Simulation summary

We ran r2SCAN+SOC on TaVW₄Mo₂ in P4̄m2 and found that its density of states within about 0.4 eV of the Fermi level is 0.427 states/eV per atom.